Computed values

4H-silicon carbide, C$_\text{Si}$–Sc$_\text{Si}$, 4H structure, charge state -1, defect point group C1 by r2SCAN → average C–C bond length over 2 bonds to the defect C in a 96-site supercell with one k-point 1.622 Å, net spin magnetic moment 0 Bohr magnetons
amorphous In-Zn oxide (In:Zn = 2:1), O atom (bonded to 4 In; 3.24 Å from the defect) at interstitial H (charge -1; as a hydroxyl; nearest metals In at 2.5 Å, Zn at 2.5 Å, In at 2.6 Å, In at 2.7 Å and In at 3.0 Å) by LAK on r2SCAN geometries (remark: such values missed their lab check; a learned potential made the glass; it may ionize in a larger cell; metals trap two of the electrons, and in HSE06 such forms are almost never as stable as charge +1) → C_Q (e²qQ/h) of ¹⁷O -1.54 MHz
ordered Hf$_{0.5}$Zr$_{0.5}$O$_2$ (Pc, #7), F$_\text{O}$–N$_\text{O}$, polar orthorhombic phase, Hf and Zr in alternate (001) planes, charge -1, spin 1/2, on the O site with 1 Hf and 2 Zr at a mean 2.11 Å and the O site with 2 Hf and 2 Zr at a mean 2.19 Å, about C1 symmetry, nucleus: Hf with 7 O at 2.06 to 2.23 Å, 3.38 Å from the atom with the most spin by DD-PBE0 on HSE06 geometries (remark: hardly checked against measurements for such a metal; the isotropic part lacks core polarization) → A$_{iso}$(¹⁷⁷Hf) 25.6 MHz, axial part (A∥ − A$_{iso}$)/2 of the ¹⁷⁷Hf hyperfine tensor -0.87 MHz
cubic yttrium oxide (Ia$\bar{3}$, #206), Al$_\text{Y}$–Hf$_\text{Y}$, charge 0, spin 1/2, on the Y site with 6 O at a mean 2.28 Å and the Y site with 6 O at a mean 2.28 Å, about C1 symmetry, nucleus: Y with 6 O at 2.24 to 2.38 Å, 3.79 Å from the atom with the most spin by PBEsol on HSE06 geometries (remark: hardly checked against measurements for such a metal; the orbital term is left out, and may be large; the isotropic part lacks core polarization) → isotropic hyperfine constant a of yttrium-89 -18.2 MHz, axial component b of the ⁸⁹Y hyperfine tensor (where A∥ = a + 2b) -2.04 MHz
gas-phase ion-pair formation e⁻ + Ti(NCO)(NMe2)3 → Ti(NCO)(NMe2)2⁻ + NMe2⁺ (rearranged) + e⁻ by ωB97M-V//ωB97X-D3(BJ) (remark: not checked against measurements) → thermochemical threshold E$_{th}$(0 K) 8.29 eV
ScF3(100) at its fivefold site, ligand transfer F* + TiCl4 → Cl* + TiFCl3, which hands Cl to a top Sc atom (originally bonded to 5 F), 1.62 nm² cell by ωB97M-V//r2SCAN+rVV10 (remark: r2SCAN+rVV10 missed its lab check on barriers; a higher saddle may lie on the way; a lower path may exist) → E$_a$ from the adsorbed state 0.79 eV, relative energy of the transition state, with the separated reactants as zero -0.99 eV, reverse reaction barrier with the products still adsorbed 0.02 eV
SiO$_2$(101) (α-cristobalite, 4.9 single silanols/nm²), band of the bend of CH bonded to two O (the lower in wavenumber of 2 such; one mode per cell) at the reacting site after the step O-HfCl3* + HCOOH → O-HfCl2(O2CH)* + HCl (earlier: HfCl4 binds at O-H and loses Cl as HCl), 1.6 nm² per periodic cell by PBEsol (remark: not checked against measurements; another conformer than in r2SCAN+rVV10; the product may have lower forms; rough, from few k-points) → IR intensity per cell summed over both in-plane directions 6.7 km/mol
non-crystalline In-Ga oxide of metal composition In:Ga = 1:2, Ga atom (bonded to 4 O; 3.46 Å from the defect) at an O vacancy (charge +2; the missing O was bonded to 2 In and 1 Ga; nearest metals In at 2.1 Å, Ga at 2.2 Å, In at 2.5 Å, In at 2.9 Å and In at 3.1 Å) by r2SCAN (remark: not checked against measurements; a learned potential made the glass; includes a lasting rearrangement of the glass; without the cell's charged background, about 0.2 eV higher per unit of positive charge; with the core hole its sign may differ) → initial-state Ga 1s binding energy relative to the average for gallium in the defect-free film -0.05 eV, initial-state contribution to the Ga 1s binding energy shift, referenced to the same atom with no defect present -0.05 eV
splitting of surface-bound TiBr$_4$ into adsorbed TiBr$_3$ and one bromine adatom on the aluminum-terminated (110) face of Al$_3$Ti precovered with 17.1 hydrogen atoms per square nanometer, slab cell with a surface area of 1.4 nm² by rev-vdW-DF2 (remark: the layer rearranges into a higher form than its reference, and a lower one may exist; the search may have missed a lower arrangement of the layer) → r(Ti···Br) of the scissile bond in the transition structure 3.37 Å, abs(ν$_{imag}$) at the TS, rigid slab 48 cm^-1, net Bader charge of the adsorbate at the transition state -0.64 e, zero-point energy contribution to the forward activation barrier -0.01 eV
GaAlSb2 (P-4m2), Ca on Ga's site, an ordered alloy by HSE06 (remark: spin-orbit coupling matters here, and is left out; may be too deep; not checked against measurements) → ε(0/-1) − E$_v$ 0.02 eV, E$_c$ − ε(0/-1) 1.07 eV
Mg/Mo co-doped zinc-blende GaN (12.5% Mg and 4.17% Mo, as fractions of cation sites), stress-free, Ga$_{40}$Mg$_6$Mo$_2$N$_{48}$ SQS supercell, one configuration by HSE06 on r2SCAN+rVV10 geometries (remark: this method missed its lab check) → theoretical band-gap energy (counting any defect levels) 1.55 eV
interstitial O near the interface of amorphous HfO2 on amorphous InGaZnO4, 6.9 Å into the amorphous InGaZnO4 from interface 2, bonded to 1 In + 1 O + 1 Zn at charge 0, bonded to 1 Ga + 3 Zn at charge -2, Fermi level at the VBM of amorphous InGaZnO4, against O2 molecules by HSE06 (remark: one site in one model; includes a wider rearrangement of the stack; the defect moves or rebonds away from this site; not converged with the cell's size; its depth differs with its charge; not checked against measurements) → E$_f$ (q = -2) 4.30 eV
non-crystalline In-Ga oxide of metal composition In:Ga = 1:1, Ga atom (bonded to 4 O and 1 H; to 4 O without the defect; 1.62 Å from the defect) at an O vacancy holding two H (charge 0; as two H on metals; the missing O was bonded to 3 Ga; nearest metals Ga at 1.6 Å, Ga at 2.1 Å, Ga at 2.4 Å, In at 3.3 Å and Ga at 3.4 Å) by r2SCAN (remark: not checked against measurements; a learned potential made the glass; includes a lasting rearrangement of the glass; with the core hole its sign may differ) → initial-state Ga 1s binding energy relative to the average for gallium in the defect-free film 0.17 eV, initial-state contribution to the Ga 1s binding energy shift, referenced to the same atom with no defect present 0.26 eV
clean AlSb (110), neutral Ga atom on Al's site, in-plane supercell area 1.61 nm² by rev-vdW-DF2//r2SCAN+rVV10 (remark: r2SCAN+rVV10 missed its lab check) → total-energy difference E$_{surface}$ layer − E$_{6th}$ layer -0.19 eV, total-energy difference E$_{2nd}$ layer − E$_{6th}$ layer 0.01 eV, E(layer 3) − E(layer 6) -0.01 eV, ΔE$_{seg}$ (L6 → L4), <0 favourable 0.00 eV
decomposition of CH$_3$OH* into CH$_3$O* and H* over Rh(211) with MeCp preadsorbed at 1.7 × 10¹⁴ cm⁻², slab cell with a surface area of 1.78 nm² by rev-vdW-DF2 (remark: this method missed its lab check on clean surfaces' barriers; the layer has a lower arrangement that the search missed; any barrier to entering the layer is left out) → transition-state energy relative to the gas-phase reactant -0.24 eV
H-passivated Ge(111) surface with one H per top-layer Ge, ordered monolayer of the alkene C20H40 (Ge-H* + R-CH=CH2 → Ge-CH2CH2R*, R = octadecyl), molecular coverage 4.81 nm⁻², 2 per periodic cell by rev-vdW-DF2 (remark: this kind of calculation missed its lab check) → monolayer thickness d between the uppermost atoms of the uncoated substrate and of the molecules, neglecting H 22.0 Å
bare wurtzite ZnO(10-10), ordered monolayer of the amine C8H19N (R-NH2 → RNH2*, R = octyl), 3.98 molecules per nm², 2 per cell by optB88-vdW on rev-vdW-DF2 geometries (remark: this kind of calculation missed its lab check; such changes were mostly too negative) → Φ$_{coated}$ − Φ$_{uncoated}$ (step in E$_{vac}$ at zero band bending) -2.48 eV
gas-phase formation of SiH$_2$(NH$_2$)$_2$ and HI from SiH$_2$INH$_2$ and NH$_3$ by protonolysis by PBE0-D3(BJ)//ωB97X-D3(BJ) (remark: the same calculation in ωB97M-V missed its lab check on activation energies; a lower saddle may exist) → enthalpy of the singlet transition state for step 2 of 2 relative to the separated reactants at 298 K -0.5 kJ mol⁻¹
m-HfO$_2$($\bar{1}$11) fluorinated to 18.3 F atoms/nm², one impact of a neutral 50 eV Kr atom, straight down the normal, aimed 1.14 Å off the F atom sitting 1.0 Å above the top and 1.30 Å off the Hf atom sitting 0.5 Å below the top, slab at 0 K by r2SCAN+rVV10 on r2SCAN geometries (remark: not checked against measurements; a longer run might end differently; one trajectory, not a mean; too near zero to tell its sign) → energy of the relaxed post-impact slab and all outgoing species at rest, relative to the initial slab plus the isolated projectile 0.41 eV
amorphous In-Ga-Zn oxide (In:Ga:Zn = 2:3:1), O atom (neighbours Ga at 1.82 Å (which has 4 O), Ga at 1.84 Å (4 O), In at 2.25 Å (6 O)), defect-free, quenched sample 3 by HSE06 ΔSCF on r2SCAN geometries (remark: not checked against measurements; a learned potential made the glass) → oxygen 1s core-level binding energy minus its mean value in the film without defects 0.04 eV
C_3≡Si• defect near the interface of SiO$_2$ on the polar faces of 4H-SiC, 0.8 Å into the 4H-SiC from interface 1, the Si face, (0001), of 4H-SiC against SiO2, total charge 0, reaction: among the atoms of Si-H + H2S, a step that breaks Si-H and S-H and forms Si-H, Si-S and O-H by r2SCAN (remark: one path at one site in one model; not checked against measurements) → initial state (IS) energy with the noninteracting neutral passivated defect and H$_2$S gas molecule as the reference 0.72 eV, relative energy of the final state (zero = neutral passivated site alone + H$_2$S gas) 1.70 eV
non-crystalline In-Zn oxide of metal composition In:Zn = 1:5, Zn atom (with a share of the trapped electrons; neighbours O at 1.94, 1.95 and 2.07 Å; nearest metal Zn at 2.42 Å; 4.34 Å from the defect) at interstitial H (charge -1; as a hydroxyl; nearest metals Zn at 2.4 Å, Zn at 2.4 Å, In at 2.6 Å, Zn at 2.7 Å and In at 2.9 Å) by r2SCAN ΔSCF (remark: not checked against measurements; a learned potential made the glass; it may ionize in a larger cell; metals trap two of the electrons, and in HSE06 such forms are almost never as stable as charge +1; without the cell's charged background, about 0.2 eV higher per unit of positive charge) → zinc 2p core-level binding energy minus its mean value in the film without defects 0.03 eV
As_Ga near the Al$_2$O$_3$/cation-terminated In$_{0.5}$Ga$_{0.5}$As(001) interface, 3.1 Å into the In0.5Ga0.5As from interface 1, the upper cation-terminated (001) face of In0.5Ga0.5As against Al2O3, at a site bonded to 4 As, Fermi level at the VBM of In0.5Ga0.5As, against grey As and α-Ga by HSE06 (remark: one site in one model; a hybrid's energy for a metal is a doubtful reference; not checked against measurements) → E$_f$ (q = +2) 1.49 eV, E$_f$ (q = +1) 1.72 eV
gaseous Ta(NtBu)H3, name: (tert-butylimido)trihydridotantalum by binary-encounter-Bethe (BEB) theory on G0W0 levels//ωB97X-D3(BJ) (remark: not checked against measurements) → total EI cross section (10 eV) 0.0337 Å², total EI cross section (12 eV) 0.783 Å², total EI cross section (15 eV) 3.34 Å², total EI cross section (20 eV) 8.27 Å², total EI cross section (30 eV) 14.8 Å², total EI cross section (50 eV) 19.6 Å²
diffusion of the pair of substitutional Ge and a vacancy on Al sites along the Σ3 (112)[1-10] symmetric tilt grain boundary in L12 Al3Sc by RPBE (remark: not checked against measurements) → segregation energy relative to the same defect in bulk Al$_3$Sc (negative = favourable) -0.69 eV
In-Ga-Zn oxide (amorphous, 1:4:1 metal atomic ratio), Ga atom (bonded to 4 O; 3.80 Å from the defect) at an O vacancy holding one H (charge +1; as H on metal; the missing O was bonded to 2 Ga and 1 Zn; nearest metals Zn at 1.6 Å, Ga at 1.7 Å, Ga at 3.1 Å, Ga at 3.1 Å and Ga at 3.3 Å) by r2SCAN (remark: such values missed their lab check; a learned potential made the glass) → nuclear quadrupole coupling constant C_Q of ⁷¹Ga 23.6 MHz, asymmetry parameter of the nuclear quadrupole interaction 0.58
uncovered (110) face of tungsten, surface W atom (bonded to H and 10 W; level with the adsorbate-free surface's top heavy atom; one of 2 alike) beside the adsorbed product of the step C5H5* → C5H4* + H* (earlier: Cp is adsorbed alone), surface concentration Γ = 0.88 nm⁻² by r2SCAN on r2SCAN+rVV10 geometries (remark: the product may have lower forms) → Q$_{Bader}$ of W (ground state) 0.12 e, Bader charge of W with the core hole (hole charge included) -0.47 e, peak-to-peak variation of the initial-state tungsten 4f7/2 shift among like atoms 0.10 eV
TaC (Fm-3m), interstitial Na by RPBE on r2SCAN geometries (remark: not checked against measurements) → E$_{sol}$(Na) vs. bulk Na 11.22 eV
BH$_3$* → BH$_2$* + H* on acac-precovered Mo(110) (2.3 acac/nm²), 1.75 nm² cell, acac: acetylacetonate by harmonic transition-state theory on r2SCAN+rVV10//rev-vdW-DF2 (remark: the same calculation in rev-vdW-DF2 missed its lab check on clean surfaces' barriers; the layer has a lower arrangement that the search missed; the barrier may be too high, as the path starts above the reactants' lowest state) → log10 of the rate constant of the forward reaction in s⁻¹ at 200 °C 10.3, log10 of the rate constant of the forward reaction in s⁻¹ at 300 °C 10.9, log10 of the rate constant of the forward reaction in s⁻¹ at 400 °C 11.3
wurtzite AlN (P63mc), Na on Al's site, charge +1, spin 3/2, about C3v symmetry, nucleus: Al with 4 N at 1.87 to 1.91 Å, 1.91 Å from the atom with the most spin, mean of 3 alike by HSE06 (remark: the isotropic part lacks core polarization) → isotropic ²⁷Al HFCC -7.86 MHz, ²⁷Al anisotropic hyperfine constant b (A∥ = a + 2b) 0.40 MHz
SiO$_2$/Si$_{0.75}$Ge$_{0.25}$(001) strained to Si, Si dangling bond (backed by two Si and one Ge, a model of the Pb1 centre) near the interface, 1.0 Å into the Si0.75Ge0.25 from interface 1, total charge 0, reaction: Si• + H2S → Si-SH + H by r2SCAN + harmonic transition-state theory (remark: one path at one site in one model; an end point may not be fully relaxed; the end is hardly a minimum; only H's modes are counted; no tunnelling; not checked against measurements) → ratio of reverse rate constants for H and D, k$_r$(H)/k$_r$(D), at 125 °C 1.4, ratio of reverse rate constants for H and D, k$_r$(H)/k$_r$(D), at 400 °C 1.4
In3AlAs4 (P-43m), interstitial Pd, an ordered alloy by r2SCAN+rVV10 → QTAIM charge of the Pd atom with the defect in the +1 charge state -0.35 e, QTAIM charge of the Pd atom with the defect in the 0 charge state -0.49 e